Ir3VCa2(10-10) surface [P63/mmc], slab thickness = 14.2 Å
functional: HSE12
remark: doubtful: it includes the strain energy of another functional's geometry
specific surface energy: 1.6 J m-2

indium tantalate(100) surface [Cmmm], slab thickness = 6.8 Å
functional: HISS
remark: doubtful: it includes the strain energy of another functional's geometry
specific surface energy: 1.9 J m-2

Pt2Ag3 [R-3m], (10-11) surface, 9.6 Å film
functional: EAM (force field)
specific surface energy: 1.6 J m-2

LiTbSe2 [R-3m], (11-20) surface, 8.1 Å film
functional: DFT (PBEsol)
specific surface energy: 0.8 J m-2